First-principles data

Calculations on Hg7CuRb16F32 [Pmmm] with r²SCAN0 (remark: the magnetic order is undecided) yield a net magnetic moment μ of 0.0 μB/atom.
With r²SCAN, we obtain for ThCr2Si2-type Ni2BaAs2 a net magnetic moment μ of 0.0 μB/atom.